Computed values

formula  symmetry  functional  remark  highest optical phonon frequency at Γ [1/cm]
Zn2BVAs4  I-4, no. 82  PBEsol  without LO-TO splitting  565